First-principles data

According to r2SCAN+rVV10 with HSE06 band edges, a niobium atom occupying a titanium lattice site (Nb_Ti) in monoclinic Hf2TiS6 [C2/m] has an emission width at 300 K (hole capture at charge 0) of 0.32 eV.
At the r2SCAN+rVV10 with HSE06 band edges level, a selenium-on-cadmium antisite (Se_Cd) in rhombohedral ordered Mg0.5Cd0.5Se [R3m] (remark: further charges may be stable) shows a zero phonon line (hole capture at charge -2) of 1.68 eV, a relaxation energy (hole capture at charge -2) of 0.44 eV, a mean phonon energy (hole capture at charge -2) of 23 meV, a lower bound on the Huang Rhys factor (hole capture at charge -2) of 18.6, a classical barrier to nonradiative capture (hole capture at charge -2) of 0.88 eV and an emission peak if radiative (hole capture at charge -2) of 1.24 eV.